Calculated properties

Sn2GeSi9 (P3m1), -1.2% uniaxial strain along [0001] | r2SCAN-L | mean density of states in a window of roughly ±0.4 eV centred on EF: 0.100 states/eV per atom | energy relative to the unstrained structure: 2.009 meV/atom | uniaxial normal stress (compression negative): -2.071 GPa
cubic Rh2SnPb3 (Pn-3m) | r2SCAN-L (remark: doubtful) | mean density of states in a window of roughly ±0.4 eV centred on EF: 0.547 states/eV per atom | mixing enthalpy with respect to Fm-3m RhSn2 and Fm-3m RhPb2: 20.97 meV/atom
V4Te7Se (P3m1) | rVV10 (remark: doubtful: the cells may differ in a second way, such as a distortion that only some of them made, so their differences needn't come from the stated change) | mean density of states in a window of roughly ±0.4 eV centred on EF: 0.728 states/eV per atom | maximum zone-centre vibrational frequency of the computational cell: 282.2 cm⁻¹
beta-V2N (P-31m) | r²SCAN | mean density of states in a window of roughly ±0.4 eV centred on EF: 0.576 states/eV per atom | maximum zone-centre vibrational frequency of the computational cell: 672.5 cm⁻¹
Ba2AgAuAsP (Cm) | r2SCAN+SOC | mean density of states in a window of roughly ±0.4 eV centred on EF: 0.084 states/eV per atom
monoclinic Ca4Sn3As5 (Cm) | rev-vdW-DF2 | mean density of states in a window of roughly ±0.4 eV centred on EF: 0.377 states/eV per atom
ZrTiCl4F2 (I4/mmm) | vdW-DF-C09 | mean density of states in a window of roughly ±0.4 eV centred on EF: 0.474 states/eV per atom | spin polarisation near the Fermi level: 65.81 % | largest on-site spin moment: 1.415 μB
Y4Ag3AuTe2 (Imm2) | r²SCAN | mean density of states in a window of roughly ±0.4 eV centred on EF: 0.813 states/eV per atom | VRH shear modulus G: 6.39 GPa | Hill Young's modulus EH: 18.55 GPa | maximum zone-centre vibrational frequency of the computational cell: 220.1 cm⁻¹ | mixing enthalpy with respect to P-6m2 Y2Ag2Te and P-6m2 Y2Au2Te: -3.478 meV/atom | isotropic Poisson ratio (VRH): 0.452
hexagonal NbCuAg (P63/mmc) | HSE | mean density of states in a window of roughly ±0.4 eV centred on EF: 0.346 states/eV per atom | VRH shear modulus G: 73.98 GPa | Hill Young's modulus EH: 191.5 GPa | maximum zone-centre vibrational frequency of the computational cell: 231.1 cm⁻¹ | mixing enthalpy with respect to P6/mmm NbCu2 and P6/mmm NbAg2: 23.17 meV/atom | isotropic Poisson ratio (VRH): 0.294
tetragonal Hf8Co2MgAg (I4/mmm) | PBEsol+SOC | mean density of states in a window of roughly ±0.4 eV centred on EF: 0.737 states/eV per atom | largest on-site spin moment: 0.653 μB | highest atom-resolved orbital moment mL in absolute value: 0.049 μB
orthorhombic FeCoNiPt (Pmmm) | MVS | mean density of states in a window of roughly ±0.4 eV centred on EF: 0.653 states/eV per atom | spin polarisation near the Fermi level: -62.69 % | largest on-site spin moment: 3.144 μB
orthorhombic FePt2Ni (Cmmm) | optPBE-vdW | mean density of states in a window of roughly ±0.4 eV centred on EF: 1.025 states/eV per atom | spin polarisation near the Fermi level: -54.35 % | largest on-site spin moment: 3.141 μB
tetragonal LaLuScCd3 (I4/mmm) | GGA-PBEsol | mean density of states in a window of roughly ±0.4 eV centred on EF: 0.956 states/eV per atom
rhombohedral Ti3O (R-3c) | GGA-PBEsol | mean density of states in a window of roughly ±0.4 eV centred on EF: 0.738 states/eV per atom | maximum zone-centre vibrational frequency of the computational cell: 555.7 cm⁻¹
Hf2TiPt9 (P-3m1), -0.75% biaxial strain in the (0001) plane | r2SCAN+rVV10 | mean density of states in a window of roughly ±0.4 eV centred on EF: 0.410 states/eV per atom | energy relative to the unstrained structure: 2.884 meV/atom | average in-plane normal stress (+ tensile, − compressive): -3.993 GPa
trigonal Sn3Ge8C (P3m1) | GGA-PBEsol | mean density of states in a window of roughly ±0.4 eV centred on EF: 0.213 states/eV per atom
trigonal NbMoAl10 (P312) | GGA-PBEsol | mean density of states in a window of roughly ±0.4 eV centred on EF: 0.428 states/eV per atom | VRH shear modulus G: 87.00 GPa | Hill Young's modulus EH: 210.1 GPa | c11: 219.4 GPa | c12: 65.72 GPa | c13: 62.60 GPa
hexagonal Ti2MoC2Si (P-6m2) | HSE | mean density of states in a window of roughly ±0.4 eV centred on EF: 0.322 states/eV per atom
orthorhombic FrPdO2 (Cmcm) | BEEF-vdW | mean density of states in a window of roughly ±0.4 eV centred on EF: 0.743 states/eV per atom
Nb8TeSe3 (I4mm) | rVV10 | mean density of states in a window of roughly ±0.4 eV centred on EF: 0.641 states/eV per atom | VRH shear modulus G: 35.65 GPa | Hill Young's modulus EH: 91.37 GPa | maximum zone-centre vibrational frequency of the computational cell: 250.2 cm⁻¹ | mixing enthalpy with respect to P4/nmm Nb2Se and P4/nmm Nb2Te: 0.515 meV/atom | isotropic Poisson ratio (VRH): 0.281
monoclinic CaZnF5 (C2/c), with the lattice vectors of SrZnF5 | HSE | mean density of states in a window of roughly ±0.4 eV centred on EF: 0.367 states/eV per atom
orthorhombic TaW2Mo (Immm) | HSEsol | mean density of states in a window of roughly ±0.4 eV centred on EF: 0.339 states/eV per atom
orthorhombic Hf2TiZr6Ag3 (Cmmm), +3% biaxial strain in (001), no Poisson relaxation | r²SCAN | mean density of states in a window of roughly ±0.4 eV centred on EF: 0.903 states/eV per atom | energy relative to the unstrained structure: 24.56 meV/atom | average in-plane normal stress (+ tensile, − compressive): 5.865 GPa
monoclinic Hf2ZrTi3Al6 (C2/m) | WC | mean density of states in a window of roughly ±0.4 eV centred on EF: 0.821 states/eV per atom
tetragonal Sc6IrRu3Tl2 (I4mm) | vdW-DF | mean density of states in a window of roughly ±0.4 eV centred on EF: 0.428 states/eV per atom
triclinic SnGe2Si2C (P1) | GGA-PBEsol | mean density of states in a window of roughly ±0.4 eV centred on EF: 0.082 states/eV per atom | maximum zone-centre vibrational frequency of the computational cell: 775.7 cm⁻¹ | mixing enthalpy with respect to Imm2 Ge3Si2C and Imm2 Sn3Si2C: -4.397 meV/atom
orthorhombic Sc4CuAgGa6 (Fmm2) | r²SCAN | mean density of states in a window of roughly ±0.4 eV centred on EF: 0.501 states/eV per atom | maximum zone-centre vibrational frequency of the computational cell: 260.5 cm⁻¹
monoclinic In2Ge2ScGaTe6 (C2) | LDA | mean density of states in a window of roughly ±0.4 eV centred on EF: 0.330 states/eV per atom
Mn6Bi3SeS2 (C2/m) | r²SCAN | mean density of states in a window of roughly ±0.4 eV centred on EF: 0.297 states/eV per atom | spin polarisation near the Fermi level: -1.03 % | maximum zone-centre vibrational frequency of the computational cell: 220.9 cm⁻¹ | largest on-site spin moment: 4.386 μB | mixing enthalpy with respect to R-3m Mn2BiS and R-3m Mn2BiSe: 2.618 meV/atom
Ta2SnVS8 (Pmm2) | LDA | mean density of states in a window of roughly ±0.4 eV centred on EF: 0.523 states/eV per atom | spin polarisation near the Fermi level: -6.16 % | largest on-site spin moment: 0.766 μB
rock-salt ScS | r²SCAN | mean density of states in a window of roughly ±0.4 eV centred on EF: 0.520 states/eV per atom
Sc2Ni5RhB4 (Cmmm) | r²SCAN | mean density of states in a window of roughly ±0.4 eV centred on EF: 0.476 states/eV per atom | maximum zone-centre vibrational frequency of the computational cell: 707.5 cm⁻¹